{"formula": "orthorhombic N5Ta3", "case": "chlorine dopant on a nitrogen site (Cl_N), on the 8f site with 3 Ta neighbours at a mean 2.01 Å", "xc": "r²SCAN with HSE06 band edges", "remark": "a further charge may be stable", "highest stable charge [e]": 2, "lowest stable charge [e]": 0.00}
{"formula": "isolated S⁰–Rh⁰ atom pair", "case": "lowest electronic state found, head-on collision, by centre-of-mass energy", "xc": "scalar-relativistic MP2", "remark": "not checked against measurements", "distance of closest approach (at 1 eV) [Å]": 1.566, "distance of closest approach (at 3 eV) [Å]": 1.515, "distance of closest approach (at 10 eV) [Å]": 1.396, "distance of closest approach (at 30 eV) [Å]": 1.224, "distance of closest approach (at 100 eV) [Å]": 0.998, "distance of closest approach (at 300 eV) [Å]": 0.786}
{"formula": "a-Si3N4 with 4.3 NH2/nm² and 4.3 NH/nm²", "case": "reaction [C5H7O2]* + Hf(NMe2)4 → NMe2* + [C5H7O2]Hf(NMe2)3 (Hf(NMe2)4 = tetrakis(dimethylamido)hafnium) at a full inhibitor layer of acetylacetone (enol) (bound by Hacac + NH2* → C5H7O2* + NH3; 3.4 per nm²), 1.16 nm² cell", "xc": "rev-vdW-DF2//r²SCAN+rVV10", "remark": "not checked against measurements; from a constrained structure, not a true saddle; its edge-sharing tetrahedra may be unusually reactive; one patch of a glass that a learned potential made; other bonds change too; the slab has a lower form", "transition-state energy (relative to the separated reactants) [eV]": 4.73, "activation barrier (from the adsorbed state) [eV]": 5.58}
{"formula": "amorphous In-Zn-O with In:Zn = 1:1", "case": "Zn atom (bonded to 4 O; 3.00 Å from the defect) at an O vacancy (charge +2; the missing O was bonded to 1 In and 3 Zn; nearest metals Zn at 2.3 Å, Zn at 2.3 Å, Zn at 2.5 Å, In at 2.5 Å and Zn at 3.0 Å)", "xc": "r2SCAN meta-GGA", "remark": "such values missed their lab check; a learned potential made the glass", "quadrupole coupling C_Q of ⁶⁷Zn [MHz]": 20.5, "field-gradient asymmetry η": 0.56}
{"formula": "a shorted capacitor of polar (Pca21) Hf0.5Zr0.5O2 (111) between Pt(111) electrodes", "case": "6 cation planes thick, ordered alloy, fcc Pt strained to fit the film, abrupt single-domain model, polarization counted from cubic fluorite", "xc": "LDA on r²SCAN+rVV10 geometries", "remark": "not checked against measurements; an electrode reconstructed", "out-of-plane electric field in the film (negative if it opposes the polarization) [MV/cm]": 0.0}
{"formula": "beta-CSi", "case": "molybdenum dopant on a silicon site (Mo_Si)", "xc": "HSE06 hybrid DFT", "emission width at 300 K (hole capture at charge 0) [eV]": 0.41}
{"formula": "cleavage of the S(OH)–OH bond in gas-phase S(OH)2", "xc": "CCSD(T)//ωB97X-D3(BJ)", "remark": "not checked against measurements", "bond dissociation energy at 0 K [eV]": 3.12}
{"formula": "Cu", "sg": "Fm-3m", "case": "(100) cleavage through a layer of substitutional Sn on Cu sites, 3.92 Sn per nm² or 1 per 4 primitive cells of the plane, neutral cell, cut between atomic planes 1.79 Å apart", "xc": "r2SCAN meta-GGA", "traction (at a rigid opening of 2.2 Å) [GPa]": 3.61}